Calculated properties

* wurtzite GaN (P63mc), interstitial Mo, charge +3, spin 3/2, about Cs symmetry, nucleus: Ga with 4 N at 1.93 to 2.00 Å, 3.68 Å from the atom with the most spin, mean of 2 alike: PBEsol on HSE06 geometries (remark: the isotropic part lacks core polarization) isotropic hyperfine parameter a(⁶⁹Ga) 21.0 MHz, dipolar hyperfine coupling T(⁶⁹Ga) (A∥ = A$_{iso}$ + 2T) 1.63 MHz
* beta-gallia, Os on the Ga site, charge +1, spin 1, on the Ga site with 6 O at a mean 2.00 Å, about Cs symmetry, nucleus: Ga with 4 O at 1.82 to 1.88 Å, 3.38 Å from the atom with the most spin, mean of 2 alike: DD-PBE0 on HSE06 geometries (remark: the isotropic part lacks core polarization) isotropic hyperfine parameter a(⁶⁹Ga) 18.0 MHz, dipolar hyperfine coupling T(⁶⁹Ga) (A∥ = A$_{iso}$ + 2T) 1.75 MHz
* zinc-blende gallium(III) arsenide, Zn–vacancy complex (Zn$_{\mathrm{Ga}}$–V$_{\mathrm{As}}$), charge -1, spin 1/2, about Cs symmetry, nucleus: Ga with 4 As at 2.45 to 2.46 Å, 4.14 Å from the atom with the most spin, mean of 2 alike: PBEsol on HSE06 geometries (remark: this charge is never the stable one; the isotropic part lacks core polarization) isotropic hyperfine parameter a(⁶⁹Ga) 157 MHz, dipolar hyperfine coupling T(⁶⁹Ga) (A∥ = A$_{iso}$ + 2T) 5.23 MHz